Calculated properties

BaAg2 (P6/mmm) was studied in r2SCAN, where its lattice constant a equals 4.855 Å and its lattice constant c equals 4.377 Å.

Sc-doped polar orthorhombic Hf0.5Zr0.5O2 (Pca2₁) with Sc on 12.5% of cation sites and charge-compensating vacancies on 3.12% of O sites ((111) layer biaxially strained by 0%, one Hf14Zr14Sc4O62 quasirandom cell, no configurational averaging) was studied in LDA (remark: not checked against measurements; the polar phase is strongly distorted), where its lattice constant a equals 5.145 Å, its lattice constant b equals 5.009 Å and its lattice constant c equals 5.037 Å.

Within r2SCAN, Li4Ba3Sb4 (#71) (lattice parameters a < b < c) (remark: without dispersion, so weakly bound layers or chains may lie too far apart) is found to have a lattice constant a of 5.024 Å, a lattice constant b of 7.686 Å and a lattice constant c of 16.565 Å.

Within PBEsol, wurtzite GaN with Mg on 8.33% of the cation sites and Zr on 8.33% of the cation sites ((0001) film at +2% biaxial strain, one quasi-random Ga40Mg4Zr4N48 cell) (remark: not checked against measurements) is found to have a lattice constant a of 3.301 Å and a lattice constant c of 5.131 Å.

Within PBEsol, Gd-doped polar orthorhombic ZrO2 (Pca2₁) with Gd on 6.25% of cation sites and charge-compensating vacancies on 1.56% of O sites ((111) layer biaxially strained by +1%, one Zr30Gd2O63 quasirandom cell, no configurational averaging) (remark: not checked against measurements) is found to have a lattice constant a of 5.281 Å, a lattice constant b of 5.095 Å and a lattice constant c of 5.137 Å.

polar orthorhombic (Pca21) ZrO2 with Y on 6.25% of the cation sites and Ta on 6.25% of the cation sites ((001) layer biaxially strained by -2%, one Zr28Y2Ta2O64 quasirandom cell, no configurational averaging) was studied in LDA (remark: not checked against measurements), where its lattice constant a equals 5.112 Å, its lattice constant b equals 4.923 Å and its lattice constant c equals 5.115 Å.

Y-doped polar orthorhombic ZrO2 (Pca2₁) with Y on 6.25% of cation sites and charge-compensating vacancies on 1.56% of O sites ((001) layer biaxially strained by +2%, one Zr30Y2O63 quasirandom cell, no configurational averaging) was studied in LDA (remark: not checked against measurements), where its lattice constant a equals 5.325 Å, its lattice constant b equals 5.132 Å and its lattice constant c equals 4.992 Å.

Within r²SCAN+rVV10, the polar Pca2₁ phase of Hf0.5Zr0.5O2 doped with N on 3.12% of anion sites and compensated by vacancies on 1.56% of O sites ((001) layer biaxially strained by +2%, one Hf16Zr16O61N2 quasirandom cell, no configurational averaging) (remark: not checked against measurements) is found to have a lattice constant a of 5.352 Å, a lattice constant b of 5.142 Å and a lattice constant c of 5.023 Å.

(Zn, Sn)-codoped w-AlN with Zn on 12.5% and Sn on 12.5% of cation sites (zero pressure, one Al36Zn6Sn6N48 SQS) was studied in HSE06 (remark: not checked against measurements), where its lattice constant a equals 3.174 Å and its lattice constant c equals 5.092 Å.

Within r2SCAN, divanadium nitride (#162) is found to have a lattice constant a of 4.876 Å and a lattice constant c of 4.515 Å. Experimentally, it has a = 2.841, c = 4.55 Å (hexagonal, N-rich limit).

Within PBEsol, polar orthorhombic (Pca21) HfO2 with Al on 6.25% of the cation sites and Ta on 6.25% of the cation sites ((001) layer biaxially strained by 0%, one Hf28Al2Ta2O64 quasirandom cell, no configurational averaging) (remark: not checked against measurements) is found to have a lattice constant a of 5.230 Å, a lattice constant b of 4.981 Å and a lattice constant c of 5.020 Å.

wurtzite AlN doped with 4.17% B on the cation sites (zero pressure, one Al46B2N48 SQS) was studied in LDA (remark: not checked against measurements), where its lattice constant a equals 3.067 Å and its lattice constant c equals 4.911 Å.

a perovskite-type SrTiO3/BaZrO3 superlattice with (001) interfaces (2 and 2 cation planes in turn, stress-free, space group Pc, pseudocubic axes a ≤ b) was studied in PBEsol (remark: not checked against measurements), where its lattice constant a equals 4.076 Å, its lattice constant b equals 4.076 Å, its lattice constant c equals 4.013 Å, its volume per formula unit equals 66.67 Å³, its mean bond angle at the anions that join octahedra equals 166.1 degrees and its largest deviation of a cell angle from 90° equals 0.3 degrees.

(Zn, Zr)-codoped w-GaN with Zn on 16.7% and Zr on 16.7% of cation sites ((0001) layer biaxially strained by +2%, one Ga32Zn8Zr8N48 quasirandom cell, no configurational averaging) was studied in PBEsol (remark: not checked against measurements), where its lattice constant a equals 3.333 Å and its lattice constant c equals 5.124 Å.

Cd-doped polar orthorhombic HfO2 (Pca2₁) with Cd on 3.12% of cation sites and charge-compensating vacancies on 1.56% of O sites (zero pressure, one Hf31CdO63 SQS) was studied in LDA (remark: not checked against measurements), where its lattice constant a equals 5.183 Å, its lattice constant b equals 4.977 Å and its lattice constant c equals 5.016 Å.

Mg-doped polar orthorhombic HfO2 (Pca2₁) with Mg on 3.12% of cation sites and charge-compensating vacancies on 1.56% of O sites ((001) layer biaxially strained by +1%, one Hf31MgO63 quasirandom cell, no configurational averaging) was studied in PBEsol (remark: not checked against measurements), where its lattice constant a equals 5.273 Å, its lattice constant b equals 5.066 Å and its lattice constant c equals 5.023 Å.